β-Si₃N₄(101̄0), initially bare, with 2 N replaced by 3 O at 3.0 per nm², recoil ejection of Si from the surface, kick along the outward normal to the Si atom, which has 1 Si-N and 3 Si-O bonds to the surface and lies 1.04 Å below the highest atom, 1.32 nm² cell at 0 K by r²SCAN => Si–N bond length to the surface before the recoil 1.74 Å, pre-kick mean Si-O bond length to the surface 1.68 Å, net atomic charge from Bader analysis of the Si atom about to be kicked 3.16 e, average Bader charge on the bonded N neighbours prior to recoil -2.28 e, average Bader charge on the bonded O neighbours prior to recoil -1.60 e